First-principles data

When YbGa2 (space group P63/mmc) is calculated with r2SCAN meta-GGA, the C$_{11}$ is 137 GPa, the C$_{12}$ is 44.9 GPa, the C$_{13}$ is 37.6 GPa, the C$_{33}$ is 85.1 GPa and the C$_{44}$ is 70.1 GPa. When Y$_5$TiN$_6$ (space group C2/m) is calculated with r2SCAN meta-GGA, the C$_{11}$ is 362 GPa, the C$_{12}$ is 93.4 GPa, the C$_{13}$ is 90.6 GPa, the C$_{22}$ is 361 GPa, the C$_{23}$ is 92.0 GPa and the C$_{33}$ is 365 GPa. When Hf$_2$SeS$_2$ (space group Immm) is calculated with r2SCAN meta-GGA, the C$_{11}$ is 153 GPa, the C$_{12}$ is 19.7 GPa, the C$_{13}$ is 73.7 GPa, the C$_{22}$ is 293 GPa, the C$_{23}$ is 20.1 GPa and the C$_{33}$ is 126 GPa. We ran r2SCAN+U on MgCo3O6 (space group C2) and found that its C$_{44}$ is 50.5 GPa, its C$_{55}$ is 51.4 GPa, its C$_{66}$ is 125 GPa, its C$_{15}$ is -2.3 GPa, its C$_{25}$ is 8.7 GPa and its C$_{35}$ is 2.4 GPa.